{"formula": "C2H2 adsorbed on H-terminated Si(100)-(2×1) with one H per dimer atom", "case": "molecularly adsorbed at 0.85 per nm²", "xc": "r2SCAN+rVV10", "remark": "at best metastable, as a reacted form is lower in r2SCAN+rVV10", "E_vac(after adsorption) − E_vac(before adsorption) [eV]": -0.01}